DFT results

| compound | symmetry | system | method | remark | result |
|---|---|---|---|---|---|
| ScNiNO | Pmmm, #47 | - | DFT (r2SCAN) | - | average DOS within approximately ±0.4 eV of the Fermi level 0.019 states/eV per atom; largest on-site spin moment 1.526 μ_B |
| K$_2$P$_3$ | Fddd, #70 | neutral vacancy on the potassium sublattice ($\mathrm{V_{K}}$) (10-fold site), 40-atom cell, K-rich | DFT (r2SCAN) | - | E$_{form}$ 2.30 eV |
| LuBiO3 | Pnma | (100) surface, 9.1 Å film | DFT (r2SCAN) | - | ionization potential (IP) 5.68 eV |
| SrPd$_2$Bi$_2$ | P-1, #2 | neutral vacancy on the palladium sublattice ($\mathrm{V_{Pd}}$) (9-fold site), 30-atom cell, from the pure elements | DFT (r2SCAN) | - | E$_{form}$ 0.82 eV |
| Sc$_4$Rh$_2$CoZn | R-3m, #166 | substitutional copper on the rhodium site ($\mathrm{Cu_{Rh}}$), 1 in 8 | DFT (r2SCAN) | - | substitution energy 1.43 eV |
| Sc$_8$SnSb$_5$ | I-4, #82 | substitutional arsenic on the antimony site ($\mathrm{As_{Sb}}$) (site 1 of 2), 1 in 10 | TM | - | average DOS within approximately ±0.4 eV of the Fermi level 0.911 states/eV per atom |
| AgZnPO4 | I-4 | (100) surface, 12.8 Å film | r2SCAN+rVV10 | - | ionization potential (IP) 7.17 eV |
| K$_2$Ag$_2$ZrS$_4$ | C2, #5 | neutral zirconium antisite on the silver site ($\mathrm{Zr_{Ag}}$) (site 1 of 2), 36-atom cell, from the pure elements | DFT (r2SCAN) | doubtful: it includes the strain energy of another functional's geometry | E$_{form}$ -0.18 eV |
| Zn$_7$Al | I4/mmm, #139 | - | PET-MAD-S 1.6 (machine-learned potential) | - | G$_{Hill}$ 13.24 GPa; VRH Young's modulus 37.44 GPa; C$_{11}$ 131.6 GPa; C$_{12}$ 42.24 GPa; C$_{13}$ 42.75 GPa; C$_{33}$ 132.2 GPa |
| SrAg2InGa | Imm2 | (010) surface, 4.5 Å film | r2SCAN+SOC | - | calculated VBM–CBM gap 0.00 eV |
| CuO$_2$Br | - | (11-20) film, about 9 Å thick (on the ordered crystal's own axes) | PBEsol+DMFT | - | largest persistent d-electron local moment in the paramagnet 0.684 μ_B; largest equal-time local magnetic moment of any d shell 0.969 μ_B; m*/m$_{band}$ 2.405 |
| Cu$_3$AgZn$_2$Sn$_2$S$_8$ | P1, #1 | - | DFT (r2SCAN) | - | average volume per atom 20.7 A^3/atom |
| NbRu$_4$CuAl$_4$ (010) | Amm2, #38 | 8.4 Å film | DFT (r2SCAN) | - | work function φ 4.79 eV |
| NaHgPbSb | F-43m, #216 | substitutional bismuth on the lead site ($\mathrm{Bi_{Pb}}$), 25% Bi | DFT-PBEsol | doubtful: the moment doesn't fit the electron count, so bands are partly filled on this k-mesh | M$_{tot}$ per cell 0.769 μ_B; largest on-site spin moment 0.058 μ_B |
| Pt$_2$CuAl | P4/mmm, #123 | substitutional tin on the copper site ($\mathrm{Sn_{Cu}}$), 1 in 8 | PET-OMAD-S (machine-learned potential) | - | substitution energy 0.50 eV |
| YScZn6 | P4/mmm | - | r2SCAN+SOC | - | average DOS within approximately ±0.4 eV of the Fermi level 0.282 states/eV per atom |